First-principles data

compound & symmetry & case & theory & remark & result \\
\hline
Ir2CuZn & P4mm & -1.5% uniaxial strain along [100] & PBEsol & - & calculated energy band gap 0.00 eV \\
BaGeF$_6$ & R$\bar{3}$m & - & HSE06 & - & calculated energy band gap 8.51 eV \\
Sc$_2$InGaN$_4$ & P2/m & +2.4% biaxial (001) strain at constant perpendicular cell length & rev-vdW-DF2 & - & calculated smallest valence-to-conduction band gap at the same k-point 1.775 eV \\
SiGe & P6$_3$mc & -0.5% biaxial strain parallel to (10$\bar{1}$0) & LDA & - & energy difference ΔE with respect to the unstrained lattice 0.645 meV/atom; half-trace of the in-plane stress tensor (compression negative) -1.017 GPa \\
Sc$_3$Pt$_2$Al & Immm & - & HSE06 & - & bulk modulus B$_0$ 115 GPa \\
Sb$_2$SeS$_3$ & Cm & - & PET-MAD-S 1.6+D3(BJ) (machine-learned potential) & - & heat of formation -0.31 eV/atom \\
Cs$_2$NaIrCl$_6$ & Fm$\bar{3}$m & +1.6% [110] uniaxial strain & HSE06 & - & calculated energy band gap 3.06 eV \\
VCuAl2 & P4/mmm & - & r2SCAN+SOC & - & mean atomic volume 13.4 A^3/atom \\
LuTaAs$_2$ & P6$_3$/mmc & - & r2SCAN & without LO-TO splitting & maximum zone-center phonon frequency (no LO-TO splitting) 247 cm-1 \\
TaPd$_5$ & Cmmm & +2.4% biaxial (010) strain at constant perpendicular cell length & HSE06 & - & calculated energy band gap 0.00 eV \\
Ba$_2$CaRuO$_6$ & I4/m & - & r2SCAN & not the ground state; doubtful & density of states within about 0.2 eV of the Fermi energy 0.489 states/eV per atom; spin polarization near the Fermi level 100 %; polycrystalline shear modulus in the Voigt-Reuss-Hill approximation 57.44 GPa; aggregate Young's modulus Y (VRH) 149.0 GPa; elastic stiffness c11 196.8 GPa; elastic stiffness c12 92.37 GPa \\
TaRu$_2$Cu & I$\bar{4}$m2 & - & HSE06 & - & density of states within about 0.2 eV of the Fermi energy 0.666 states/eV per atom; mean Fermi speed 3.618 10⁵ m/s; polycrystalline shear modulus in the Voigt-Reuss-Hill approximation 100.3 GPa; aggregate Young's modulus Y (VRH) 266.8 GPa; elastic stiffness c11 335.2 GPa; elastic stiffness c12 259.5 GPa \\